Calculated properties

Task: estimate the r2SCAN on HSE06 geometries result for the (S_O + Al_Hf) complex in baddeleyite-type HfO2 (charge 0, spin 1/2, on the O site with 3 Hf at a mean 2.08 Å, about C1 symmetry, nucleus: O with 3 Hf at 2.05 to 2.14 Å, 2.67 Å from the atom with the most spin) (remark: this charge is never the stable one; in a test radical the isotropic part was over 25% off the all-electron value).
Answer: isotropic hyperfine interaction with the oxygen-17 nucleus -12.4 MHz and anisotropic part b of the ¹⁷O hyperfine interaction (A∥ = a_iso + 2b) -8.61 MHz

Task: estimate the PBEsol on HSE06 geometries result for the (N_O + Mg_Al) complex in α-Al2O3 (charge -1, spin 1/2, about C1 symmetry, nucleus: O with 4 Al at 1.85 to 1.97 Å, 2.66 Å from the atom with the most spin).
Answer: isotropic hyperfine interaction with the oxygen-17 nucleus -9.43 MHz, anisotropic part b of the ¹⁷O hyperfine interaction (A∥ = a_iso + 2b) -5.68 MHz, electric quadrupole interaction constant eQV_zz/h of O-17 2.15 MHz and Voronoi spin population of the atom 0.034 electrons